First-principles data

1. β-Si3N4(0001) with 6.0 OH and 6.0 NH per nm², carrying the product of O-H* + RuCp2 → O-Ru(C5H5)* + CpH, H2 adsorbed, lateral cell area 1.50 nm², under 10 Pa of gas: transition-state theory on rev-vdW-DF2//r2SCAN+rVV10 (remark: not checked against measurements; the slab has a lower form) log10 θ_mol,eq (fractional, non-reactive) at 250 °C -6.2
2. clean Co(0001), H2O adsorbed on a full inhibitor layer of ethanol (bound by EtOH → C2H5O* + ½ H2; 5.4 per nm²), lateral cell area 1.47 nm², under 10 Pa of gas: transition-state theory on optB88-vdW//r2SCAN+rVV10 (remark: r2SCAN+rVV10 missed its lab check on layers' densities and losses; includes a rearrangement of the surface) log10 θ_mol,eq (fractional, non-reactive) at 250 °C -13.2